With PBEsol, we obtain for an Y-on-Ba substitution in ordered Ba₀.₂₅Sr₀.₇₅O in Cmmm, #65 (1 out of 4) a substitutional energy of -1.15 eV.
Calculations on the (10-10) surface of Pb2Sn2S3Se in R-3m (3.6 Å film) with LDA yield an E_vac − E_CBM of 4.36 eV.
With rMS-RPBEl, we obtain for S substituting for Se in AgAlSe2O8 in C2/m (1 in 8) (remark: doubtful: it includes the strain energy of another functional's geometry) a substitutional energy of -3.05 eV.
With SCAN+rVV10, we obtain for a Sn-on-Bi substitution in Bi1 I1 O3 Te1 in P2₁/c, #14 (1 out of 4) a total magnetic moment per cell of 0.999 Bohr magnetons and a maximum local spin moment of 0.332 Bohr magnetons.
Calculations on a Pb-on-vanadium substitution in fergusonite-type YVO₄ (1 out of 4) with r²SCAN yield a unit cell dimension a of 7.309 Å, a lattice constant b of 11.19 Å, a unit-cell edge length c of 5.159 Å, an avg. dopant–NN distance (4 neighbors) of 2.050 Å and a relative change in mean atomic volume of 4.556 %.
With r²SCAN, we obtain for a neutral Ta antisite on the Zr site (site 2 of 4) in Al1 C3 Ta2 Zr2 in P3m1, #156 (48-atom supercell) a mean outward displacement of first-shell atoms from the defect site of -0.051 Å and a largest displacement magnitude among host-lattice atoms of 0.134 Å.
With LDA, we obtain for the (010) surface of Cu2GeS2Se in Imm2 (5.6 Å film) an E_vac − E_CBM of 4.70 eV.
With PBEsol, we obtain for SrAlSi2 in P-3m1 a compression modulus of 59 GPa.
Calculations on Ir1 Pd2 Te6 in P-31m, #162 with HISS yield a computed E_g of 0.00 eV.
Calculations on a Mo-on-Ni substitution in hexagonal perovskite BaNiO₃ (1 out of 6) with r²SCAN yield a total magnetic moment per cell of 2 Bohr magnetons and a maximum local spin moment of 0.776 Bohr magnetons.
Calculations on an Al-on-Si substitution in Au2 Mg1 Sc1 Si2 in Amm2, #38 (1 out of 8) with MACE-MPA-0 (machine-learned potential) yield a substitutional energy of -0.08 eV.
With r²SCAN, we obtain for a (11-20)-oriented Au1 Cl1 Cs1 Rb1 surface in R3m, #160 (film thickness 7.2 Å) an E_vac − E_CBM of 1.51 eV.
Calculations on the neutral Ru vacancy in Ir3 Ru1 in P4/mmm, #123 (32-atom supercell) with SG4 yield a N(E) within ~0.4 eV of E_F of 0.957 states/eV per atom.
With PBEsol, we obtain for a (0 0 1)-oriented O1 Zr2 surface in P4₂/mnm, #136 (film thickness 9.8 Å) a work function Φ of 3.36 eV.
Calculations on a (0 0 1)-oriented Al1 Co2 Cu2 surface in I4/mmm, #139 (film thickness 14.2 Å) with PBEsol+DMFT yield a largest paramagnetic-state d-shell local moment at long times of 0.606 Bohr magnetons, a maximum instantaneous local moment of a d shell of 1.450 Bohr magnetons and a ratio of the quasiparticle effective mass to the band mass of 1.892.
Calculations on a neutral native In interstitial in In3 O2 Sr9 in P-3m1, #164 (28-atom supercell) with HSE12 yield a N(E) within ~0.4 eV of E_F of 0.630 states/eV per atom.
With PBEsol, we obtain for a (1 0 0)-oriented Ba1 O3 Sr2 surface in Immm, #71 (film thickness 5.5 Å) an ionisation energy of 2.73 eV.
Calculations on a W-on-Ta substitution in K3 O9 Sc1 Ta2 in P-3m1, #164 (with 25% tungsten) with PBEsol yield a N(E) within ~0.4 eV of E_F of 0.479 states/eV per atom.
Calculations on Al2 Fe1 Ir2 Pd1 Ti2 in P-4m2, #115 with PBEsol+DMFT yield a largest paramagnetic-state d-shell local moment at long times of 0.678 Bohr magnetons and a maximum instantaneous local moment of a d shell of 1.791 Bohr magnetons.
With PBEsol, we obtain for a (0 1 0)-oriented C1 Ge3 Si1 surface in Cm, #8 (film thickness 3.7 Å) an E_vac − E_CBM of 4.30 eV.
With rMS-RPBEl, we obtain for Pt1 S4 Se3 Y8 in R-3m, #166 a N(E) within ~0.4 eV of E_F of 0.464 states/eV per atom.
With HSE06, we obtain for a (101)-oriented film of Ba1 Co2 N2 (film thickness ~8 Å, plane indexed on the ordered lattice) a computed E_g of 0.00 eV.
With MS0, we obtain for Al4 Mo2 Sc1 in I4/mmm, #139 a volume of 16.5 A^3/atom.
Calculations on the (001) surface of Pd3PtGe2 in C2/c (3.8 Å film) with HSE06 (remark: doubtful: it includes the strain energy of another functional's geometry) yield a specific surface energy of 1.23 J/m^2.